Calculated properties

We ran r²SCAN+D4 on Li4Cu(C6H4O3N)4(OH)·3H2O [P1] and found that its density is 1.72 g/cm³ and its energy above competing phases is 278 meV/atom.
We ran derived from HSE06, and from the study of self-trapping (r²SCAN+rVV10, with the carrier's self-interaction removed), with any spin-orbit correction on CsKIn2F6 [Cm] and found that its calculated band gap, with any spin-orbit shift, less the depth of the self-trapped hole's level is 1.35 eV.
We ran r²SCAN on the (100) surface of InNb2MoO6 [Amm2] and found that its surface energy is 0.1 J/m2.
We ran r²SCAN on Ba2Sc2(B2O5)(BO3)2 [C2/c] and found that its bulk modulus is 101 GPa.
When the Ba2Si2Te(311) surface [Fd-3m] is calculated with r²SCAN, the ionization potential is 3.8 eV.
When TmPt [P63/mmc] is calculated with r²SCAN (remark: 4f moments left out), the magnetic moment is 0.0 μB/atom.
When Be2AlSbTe2 [Cc] is calculated with r²SCAN+rVV10, the formation energy is -0.3 eV/atom.
We ran HSE on CaHf(BO3)2 [R-3] and found that its calculated least direct gap is 6.99 eV.
We ran r²SCAN, against HSE06's band edges on N on the O site in SrB2O4 [Pbcn] and found that its defect's donor level, below the conduction-band bottom is 6.12 eV, its defect's acceptor level, above the valence-band top is 3.02 eV and its depth of N's deepest level is 3.02 eV.
We ran r²SCAN on the (001) surface of Zr3V2MnGe3 [Pmmn] and found that its surface energy is 1.9 J/m2.
We ran r²SCAN on Sn7Ge9O24 [R3] and found that its volume is 15 Å³/atom.
When IrPt12Ag13 [R-3] is calculated with r²SCAN, the volume is 16 Å³/atom.
When ScZr2Pt2 [I4/mmm] is calculated with r²SCAN, the magnetic moment is 0.0 μB/atom.
When the ScZr2SnN2(10-10) surface [P63/mmc] is calculated with r²SCAN, the work function is 3.3 eV.
We ran HISS on Ba2LuZrHO5 [Pmma] and found that its calculated band gap by HISS is 5.72 eV and its calculated excess of the least direct gap over the band gap by HISS is 0.01 eV.
We ran an optimally tuned hybrid (PBE-based) on β-Bi2O3 and found that its tuned share of exact exchange at short range is 18.9 % and its spread of the Wannier function that it's tuned on is 1.23 Å².